Computed values

DFT-PBEsol run on Pt5CdP (space group P4/mmm, no. 123) finished: frequency of the lowest Γ-point optical mode (negative values denote imaginary frequencies) = 61.50 cm⁻¹